At the DFT (PBEsol) level, LaCaSi4 (P6/mmm) shows a density of states within about 0.2 eV of the Fermi level of 0.487 states/eV per atom, a Drude plasma energy (mean over directions) of 4.796 eV, a Drude plasma energy (in the basal plane) of 5.421 eV, a Drude plasma energy (along c) of 3.196 eV, a resistivity times mean free path, ρλ (mean over directions) of 14.07 10⁻¹⁶ Ω m² and a resistivity times mean free path, ρλ (in the basal plane) of 11.36 10⁻¹⁶ Ω m².
According to DD-RSH-CAM, ordered Ga0.875Al0.125S (P3m1) (under uniaxial strain of +1% in the [11-20] direction, other dimensions fixed) has a calculated band gap of 2.47 eV.
Measurements on unstrained Zr3N4 (cubic Th3P4 type, I-43d) find a band gap of 1.6 eV (direct; spectroscopy combined with theory, soft X-ray spectroscopy). According to DD-RSH-CAM, zirconium(IV) nitride (R-3m) (biaxially strained by +1.6% in the (0001) plane) has a calculated band gap of 2.00 eV.
According to DFT (PBEsol), In3BN2As2 (Cm) has a bulk modulus of 90 GPa.
At the DFT (PBEsol) level, SrTeO4 (P2/c) shows a mean electron effective mass of 0.50 m_e.
According to MACE-MPA-0 (machine-learned potential), ZrPtNi4 (F-43m) has a shear modulus (Hill average) of 98.77 GPa, a Young's modulus (Hill average) of 257.7 GPa, an elastic constant C11 of 348.5 GPa, an elastic constant C12 of 155.4 GPa, an elastic constant C44 of 100.3 GPa and a Poisson's ratio (Hill average) of 0.305.
At the AM05 level, CrRu2Ga (Fm-3m) (using the CrMn2Ga cell parameters) shows a net magnetic moment of 0.24 μB/atom.
According to SevenNet-l3i5 (machine-learned potential), CrRh (Pmma) has a volume of 13.1 Å³/atom.